Simulation summary

At the r²SCAN level, the Ti-C pair (Ti on Mo's site and interstitial C) in Mo [Im-3m] (108-site supercell, 2.19 Å apart, sharing 4 host neighbours, C beside 5 Mo) shows a V$_{rel}$(pair) − ΣV_rel(isolated defects) of 0.2 Å3, a greatest distance moved by a host atom of 0.36 Å, a QTAIM atomic charge q(Ti) of 1.28 e, a shortest titanium-molybdenum distance of 2.76 Å, a displacement of Ti from the ideal lattice site of 0.06 Å and a QTAIM atomic charge q(C) of -1.54 e.

According to r²SCAN, a pair of carbon and oxygen interstitials in CuAl$_2$ (copper dialuminide) [I4/mcm, no. 140] (θ structure, 96-site supercell, solute spacing 4.61 Å, coordination shells sharing no host atom, 4 Al around C, 4 Al around O) has a V$_{rel}$(pair) − ΣV_rel(isolated defects) of -0.3 Å3, a greatest distance moved by a host atom of 0.35 Å, a QTAIM atomic charge q(C) of -2.65 e, a shortest carbon-aluminum distance of 1.94 Å, a QTAIM atomic charge q(O) of -1.83 e and a shortest oxygen-aluminum distance of 1.90 Å.

At the r²SCAN level, the B-S pair (interstitial B and S on Cu's site) in Cu [Fm-3m] (108-site supercell, 4.05 Å apart, sharing 1 host neighbour, B beside 6 Cu) shows a V$_{rel}$(pair) − ΣV_rel(isolated defects) of 0.0 Å3, a greatest distance moved by a host atom of 0.24 Å, a QTAIM atomic charge q(B) of -0.25 e, a shortest boron-copper distance of 1.94 Å, a QTAIM atomic charge q(S) of -0.76 e and a shortest sulfur-copper distance of 2.44 Å.

According to r²SCAN, the defect pair of titanium and off-center fluorine, each replacing one aluminum atom, in Al (aluminum) [Fm$\bar{3}$m, no. 225] (supercell of 108 sites, pair distance 2.12 Å, ideal sites 2.82 Å apart, 2 shared host neighbours, F with 2 neighbouring Al) has a V$_{rel}$(pair) − ΣV_rel(isolated defects) of 0.1 Å3, a greatest distance moved by a host atom of 0.12 Å, a QTAIM atomic charge q(Ti) of 0.98 e, a shortest titanium-aluminum distance of 2.74 Å, a displacement of Ti from the ideal lattice site of 0.12 Å and a QTAIM atomic charge q(F) of -0.99 e.

According to r²SCAN, the substitutional-interstitial Al-H pair (Al on the Ir site) in Ir (iridium) [Fm$\bar{3}$m, no. 225] (separated by 4.30 Å, 1 host atom adjacent to both, 6 Ir around H, 108-site supercell) has a V$_{rel}$(pair) − ΣV_rel(isolated defects) of 0.0 Å3, a greatest distance moved by a host atom of 0.06 Å, a QTAIM atomic charge q(Al) of 2.24 e, a shortest aluminum-iridium distance of 2.68 Å, a displacement of Al from the ideal lattice site of 0.01 Å and a QTAIM atomic charge q(H) of 0.00 e.